Calculated properties

gallium in I-43d, uniaxial [110] strain of +1.5%; DFT-PBE (remark: doubtful); energy relative to the unstrained cell 0.069 meV/atom
Y3LuO6 in R3, +3.6% isotropic strain within the (0001) plane; MACE-MPA-0 (machine-learned potential); energy relative to the unstrained cell 33.90 meV/atom; mean in-plane stress, positive in tension 10.21 GPa